Computed values

HfZrN₂ (hafnium zirconium nitride) (R3̄m, rhombohedral), temperature: 1600
functional: PET-MAD corrected by r2SCAN, by classical dynamics at 300 K
αL(300 K) from MD with a DFT-corrected MLIP: 8.3 ppm/K